Computed values

With r²SCAN, we obtain for monoclinic Cd1 Cu1 Na1 Se2 (space group P2/c, no. 13) a ΔHf of -0.7 eV/atom.
Calculations on monoclinic Br8 Cd1 Fe2 (space group C2/m, no. 12) with r²SCAN+U+rVV10 shifted to the HSE06 gap yield a RI at 589 nm (along b) of 2.06, a refractive index at 589 nm at 12° to the c axis of 2.20 and a refractive index at 589 nm in a direction 16° from the a axis of 2.29.